| Formula | Space group | Functional | Result |
|---|---|---|---|
| Pd3MnSr2Sb4 | P-4m2 | DFT-r2SCAN | electron occupation of the 3d subshell per manganese atom 5.5; occupied Mn 3d band center relative to the Fermi level -3.44 eV; electron occupation of the 4d subshell per palladium atom 9.4; occupied Pd 4d band center relative to the Fermi level -3.24 eV; electron occupation of the 5s subshell per antimony atom 1.7; occupied Sb 5s band center relative to the Fermi level -9.62 eV |
| BiNb2Ti | Cmcm | DFT-r2SCAN | electron occupation of the 6p subshell per bismuth atom 3.7; occupied Bi 6p band center relative to the Fermi level -3.55 eV |
| C12H12N6O2 | P21/c | r2SCAN+rVV10 | electron occupation of the 2p subshell per carbon atom 2.7; barycentre of the filled part of the C 2p band referenced to the valence band edge E_v -5.16 eV; electron occupation of the 1s subshell per hydrogen atom 0.7; barycentre of the filled part of the H 1s band referenced to the valence band edge E_v -5.28 eV; electron occupation of the 2p subshell per oxygen atom 4.1; barycentre of the filled part of the O 2p band referenced to the valence band edge E_v -5.22 eV |
| Ga2Ag2La | I4/mmm | DFT-r2SCAN | electron occupation of the 4s subshell per gallium atom 1.2; occupied Ga 4s band center relative to the Fermi level -6.54 eV; electron occupation of the 4p subshell per gallium atom 2.5; occupied Ga 4p band center relative to the Fermi level -2.31 eV |
| Pd3Mg2Ca | P4/mmm | DFT-r2SCAN | electron occupation of the 4d subshell per palladium atom 9.7; occupied Pd 4d band center relative to the Fermi level -3.04 eV |
| AlScTe3 | Ama2 | r2SCAN+rVV10 | electron occupation of the 3d subshell per scandium atom 1.6; barycentre of the filled part of the Sc 3d band referenced to the valence band edge E_v -2.30 eV; electron occupation of the 3p subshell per aluminum atom 1.8; electron occupation of the 5s subshell per tellurium atom 1.7; barycentre of the filled part of the Te 5s band referenced to the valence band edge E_v -10.97 eV; electron occupation of the 5p subshell per tellurium atom 4.5 |
| NiAg2GeS4 | P1 | DFT-r2SCAN | electron occupation of the 4p subshell per germanium atom 2.2; electron occupation of the 3p subshell per sulfur atom 4.8; barycentre of the filled part of the S 3p band referenced to the valence band edge E_v -3.65 eV |
| triclinic Cr2Rb2O7 | P-1 | DFT-r2SCAN | electron occupation of the 4p subshell per rubidium atom 6.0; barycentre of the filled part of the Rb 4p band referenced to the valence band edge E_v -7.90 eV; electron occupation of the 3d subshell per chromium atom 3.9; barycentre of the filled part of the Cr 3d band referenced to the valence band edge E_v -3.36 eV; electron occupation of the 2p subshell per oxygen atom 4.7; barycentre of the filled part of the O 2p band referenced to the valence band edge E_v -1.87 eV |
| K2ThBr6 | P21/c | r2SCAN+rVV10 | electron occupation of the 3p subshell per potassium atom 6.0; barycentre of the filled part of the K 3p band referenced to the valence band edge E_v -11.65 eV; electron occupation of the 6d subshell per thorium atom 2.2; electron occupation of the 5f subshell per thorium atom 0.6; barycentre of the filled part of the Th 5f band referenced to the valence band edge E_v -0.56 eV; electron occupation of the 4p subshell per bromine atom 5.4 |
| Au2BaSi2 | I4/mmm | DFT-r2SCAN | electron occupation of the 5p subshell per barium atom 6.0; occupied Ba 5p band center relative to the Fermi level -13.11 eV; electron occupation of the 5d subshell per gold atom 9.6; occupied Au 5d band center relative to the Fermi level -4.97 eV; electron occupation of the 3p subshell per silicon atom 3.3; occupied Si 3p band center relative to the Fermi level -3.20 eV |
| NiAuGa2Te4 | I-4 | r2SCAN+rVV10 | electron occupation of the 3d subshell per nickel atom 8.9; occupied Ni 3d band center relative to the Fermi level -1.76 eV; electron occupation of the 5d subshell per gold atom 9.7; occupied Au 5d band center relative to the Fermi level -4.31 eV; electron occupation of the 4s subshell per gallium atom 1.2; occupied Ga 4s band center relative to the Fermi level -7.46 eV |
| TiFeCoAl | F-43m | DFT-r2SCAN | electron occupation of the 3d subshell per titanium atom 2.9; barycentre of the filled part of the Ti 3d band referenced to the valence band edge E_v -2.32 eV; electron occupation of the 3d subshell per iron atom 7.1; barycentre of the filled part of the Fe 3d band referenced to the valence band edge E_v -1.51 eV; electron occupation of the 3d subshell per cobalt atom 7.9; barycentre of the filled part of the Co 3d band referenced to the valence band edge E_v -2.03 eV |
| Fe2TiP2 | P-3m1 | DFT-r2SCAN | electron occupation of the 3d subshell per titanium atom 3.0; occupied Ti 3d band center relative to the Fermi level -2.63 eV; electron occupation of the 3d subshell per iron atom 6.9; occupied Fe 3d band center relative to the Fermi level -2.64 eV; electron occupation of the 3p subshell per phosphorus atom 3.9; occupied P 3p band center relative to the Fermi level -4.88 eV |
| Tl3Sc2PaS6 | C2/m | r2SCAN+rVV10 | electron occupation of the 6s subshell per thallium atom 1.8; occupied Tl 6s band center relative to the Fermi level -6.11 eV; electron occupation of the 6p subshell per thallium atom 1.0; electron occupation of the 3d subshell per scandium atom 1.6; electron occupation of the 6d subshell per protactinium atom 2.5; electron occupation of the 5f subshell per protactinium atom 1.8 |
| RuLaGe2Si | I4mm | DFT-r2SCAN | electron occupation of the 4s subshell per germanium atom 1.4; occupied Ge 4s band center relative to the Fermi level -8.55 eV; electron occupation of the 4p subshell per germanium atom 2.6; occupied Ge 4p band center relative to the Fermi level -3.31 eV; electron occupation of the 3p subshell per silicon atom 2.6; occupied Si 3p band center relative to the Fermi level -3.19 eV |
| Sn5Ni2Sc4 | P2/m | DFT-r2SCAN | electron occupation of the 3d subshell per scandium atom 2.0; occupied Sc 3d band center relative to the Fermi level -2.12 eV; electron occupation of the 3d subshell per nickel atom 8.9; occupied Ni 3d band center relative to the Fermi level -2.18 eV; electron occupation of the 5s subshell per tin atom 1.5; occupied Sn 5s band center relative to the Fermi level -7.70 eV |